Computed values

monoclinic Pb3Se2I2 [No. 12] by r²SCAN shifted to the HSE06 gap with spin–orbit coupling => refractive index at 589 nm at 27° to the c axis 3.67, n(589 nm) at 19° from the a axis 4.28, refractive index at 589 nm for light polarized along b 4.36
Sn4TeS3 [Pmn21] by r²SCAN+rVV10 shifted to the HSE06 gap => n (E ∥ a, λ = 589 nm) 5.15, refractive index at 589 nm for light polarized along b 3.35, n (E ∥ c, λ = 589 nm) 4.07
monoclinic Ba2CoB2O6 [No. 12] by r²SCAN+U shifted to the HSE06 gap => index of refraction at 589 nm almost perpendicular to the ab-plane 1.78, n(589 nm) at 3° from the a axis 1.87, refractive index at 589 nm for light polarized along b 1.88
trigonal cesium lead chromium chloride (CsPbCrCl6) [No. 149] by r²SCAN+U+rVV10 shifted to the HSE06 gap => ordinary-ray index of refraction at a wavelength of 589 nm 1.84, n (E ∥ c, λ = 589 nm) 1.77
monoclinic FeAs3O9 [No. 9] by r²SCAN+U shifted to the HSE06 gap => refractive index at 589 nm for light polarized along b 1.82, refractive index at 589 nm at 60° to the c axis 1.84, n(589 nm) at 23° from the a axis 1.85
tetragonal Ta2TiZnBa4O12 [No. 123] by r²SCAN shifted to the HSE06 gap => ordinary-ray index of refraction at a wavelength of 589 nm 2.20, n (E ∥ c, λ = 589 nm) 2.21
trigonal MgN2O6 [No. 164] by r²SCAN+rVV10 shifted to the HSE06 gap => ordinary-ray index of refraction at a wavelength of 589 nm 1.74, n (E ∥ c, λ = 589 nm) 1.37
Na2Pb3ThS6 [C2/m] by r²SCAN shifted to the HSE06 gap with spin–orbit coupling => refractive index at 589 nm for light polarized along b 3.04, n(589 nm) at 3° from the a axis 3.05, index of refraction at 589 nm almost perpendicular to the ab-plane 3.20